Computed values

[r2SCAN meta-GGA] Nb4Rh5Ga (Pmmm, orthorhombic): mean Nb Bader volume = 13.4 Å^3, mean Rh Bader volume = 17.4 Å^3, mean Ga Bader volume = 12.7 Å^3
[r2SCAN meta-GGA] MoRh2Pt (Ama2, orthorhombic): mean Mo Bader volume = 12.4 Å^3, mean Rh Bader volume = 14.4 Å^3, mean Pt Bader volume = 16.4 Å^3
[r2SCAN meta-GGA] Ca2Cu2Ag (P4/mbm, tetragonal): mean Ca Bader volume = 14.5 Å^3, mean Cu Bader volume = 23.8 Å^3, mean Ag Bader volume = 30.5 Å^3
[r²SCAN+rVV10] Pd2PtI6 (C2/m, monoclinic): mean Pd Bader volume = 19.9 Å^3, mean Pt Bader volume = 25.0 Å^3, mean I Bader volume = 37.4 Å^3
[r2SCAN meta-GGA] Zr3Co2In2 (Cmmm, orthorhombic): mean Zr Bader volume = 16.4 Å^3, mean Co Bader volume = 16.1 Å^3, mean In Bader volume = 25.8 Å^3
[r2SCAN meta-GGA] La2Ir5AlB2 (P4/mbm, tetragonal): mean La Bader volume = 16.6 Å^3, mean Ir Bader volume = 19.7 Å^3, mean Al Bader volume = 7.5 Å^3, mean B Bader volume = 7.2 Å^3
[r2SCAN meta-GGA] thallium tetrafluoroaluminate (P4/mmm, tetragonal): mean Tl Bader volume = 27.1 Å^3, mean Al Bader volume = 3.0 Å^3, mean F Bader volume = 13.5 Å^3
[r²SCAN+rVV10] AgHfCl6 (C2/m, monoclinic): mean Ag Bader volume = 18.8 Å^3, mean Hf Bader volume = 11.4 Å^3, mean Cl Bader volume = 30.4 Å^3
[r²SCAN+U] MgNiCoO4 (Imma): mean Mg Bader volume = 5.2 Å^3, mean Ni Bader volume = 7.6 Å^3, mean Co Bader volume = 7.1 Å^3, mean O Bader volume = 12.0 Å^3
[r2SCAN meta-GGA] ScHfIn2 (Cmmm, orthorhombic): mean Sc Bader volume = 13.4 Å^3, mean Hf Bader volume = 19.5 Å^3, mean In Bader volume = 27.0 Å^3
[r2SCAN meta-GGA] Zr2Rh3Ga9 (Cmcm): mean Zr Bader volume = 15.3 Å^3, mean Rh Bader volume = 18.8 Å^3, mean Ga Bader volume = 14.7 Å^3
[r2SCAN meta-GGA] PdPt9Sb2 (P4/mmm, tetragonal): mean Pd Bader volume = 14.0 Å^3, mean Pt Bader volume = 16.7 Å^3, mean Sb Bader volume = 14.8 Å^3